formula; functional; remark; result
hexagonal Pt2Si3(0001) on rhombohedral RbDyS2(0001); r2SCAN+rVV10; this method failed a lab check: work of separation; ideal work of separation 0.37 J/m^2
rock-salt LiI(100) on cubic RuSi(100); r2SCAN+rVV10; -; "ideal work of separation 0.69 J/m^2; shortest interatomic distance across the interface 2.75 Å; interfacial dipole shift -0.46 eV"